the first transition state in the aqueous cleavage of the Si-N bond of Si(OH)3-NHSi(OH)3 (a cluster model of silicon nitride) by H2PO4⁻, 3 further explicit waters, etchant at 1 mol/L, associative path; at this point: Si-O forms by B3LYP-D4/C-PCM => length of the Si–N bond to the leaving group 1.848 Å, abs(ν_imag) 177 cm⁻¹, Si···O distance for the bond being formed 2.308 Å, ∠(forming bond, bond to LG) 78 deg
the reaction Ir(EtCp)(CO)2* → Ir(EtCp)(CO)* + CO* on Ir(111) precovered with 7.4 O per nm², 1.61 nm² cell by RPBE//rev-vdW-DF2 (remark: the saddle has no imaginary mode on a rigid slab) => Ea,app (from the gas-phase reactant) 1.06 eV
amorphous SiO2 with a surface OH concentration of 4.1 × 10¹⁴ cm⁻², etch step (*O)3SiF + HBr(g) → (*O)2SiBrF + *OH (HBr breaking the Si-O back bond), Si center, neighbors before reaction F (1.58 Å), O (1.60 Å), O (1.61 Å) and O (1.63 Å), scission of the 1.63 Å bond, 1.45 nm² cell by r2SCAN+rVV10 (remark: this method missed its lab check on barriers; one patch of a glass that a learned potential made; one site of one small amorphous model; the reference surface relaxed to a lower form; the surface is metastable, as it has a lower form) => intrinsic activation barrier (referenced to the adsorbed reactants) 1.28 eV, barrier height relative to the separated reactants 0.99 eV, backward barrier 1.61 eV, overall energy barrier (largest rise from any state to a later one) 1.28 eV
amorphous mixed oxide of indium, gallium and zinc in the atomic proportions 2:1:1, Zn atom (bonded to 4 O; 3.56 Å from the defect) at an O vacancy holding one H (charge +1; as H on metal; the missing O was bonded to 1 In and 2 Ga; nearest metals Ga at 1.7 Å, Ga at 2.2 Å, In at 2.3 Å, In at 3.0 Å and Zn at 3.4 Å) by HSE06 on r2SCAN geometries (remark: such values missed their lab check; a learned potential made the glass) => nuclear quadrupole coupling constant C_Q of ⁶⁷Zn -30.4 MHz